First-principles data

| Formula | System | Method | Remark | Standard Gibbs energy change at 25 °C [kJ/mol] |
|---|---|---|---|---|
| aqueous conversion of [Sn(C2H6O7P2)(OH)(H2O)]⁻ (distorted seesaw, singlet, ligand bound by 2 phosphoryl O, protonated at alcohol O and phosphoryl O ×2) to [Sn(C2H5O7P2)(H2O)2]⁻ (seesaw, singlet, ligand bound by 2 phosphoryl O, protonated at alcohol O and phosphoryl O) | balanced by liquid water; ligand, in any protonation state: 1-hydroxyethane-1,1-diphosphonate | r2SCAN-D4/SMD//B3LYP-D4 with no outer waters | not checked against measurements | 8.1 |
| aqueous conversion of [WO3(C3H4O3)]²⁻ (distorted trigonal bipyramidal, singlet, ligand bound by 1 alcohol O and 1 carboxyl O) to [WO3(C3H4O3)(H2O)]²⁻ (octahedral, singlet, ligand bound by 1 alcohol O and 1 carboxyl O) | balanced by liquid water; ligand, in any protonation state: L-lactate | PBE0-D3(BJ)/SMD//B3LYP-D4 with no outer waters | not checked against measurements | 26.0 |
| aqueous conversion of [Ta(C5H8NO4)(OH)4(H2O)] (octahedral, singlet, ligand bound by 1 carboxyl O, protonated at amine N) to [Ta(C5H8NO4)(OH)4] (octahedral, singlet, ligand bound by 2 carboxyl O, protonated at amine N) | balanced by liquid water; ligand, in any protonation state: L-glutamate | PBE0-D3(BJ)/SMD//B3LYP-D4 with no outer waters | not checked against measurements | -14.9 |
| aqueous conversion of [VO2(C2H5NO2)2(H2O)]⁺ (trigonal bipyramidal, singlet, ligand bound by 2 carboxyl O, protonated at amine N ×2) to [VO2(C2H5NO2)2]⁺ (tetrahedral, singlet, ligand bound by 2 carboxyl O, protonated at amine N ×2) | balanced by liquid water; ligand, in any protonation state: glycinate | PBE0-D3(BJ)/SMD//B3LYP-D4 with no outer waters | not checked against measurements | -9.3 |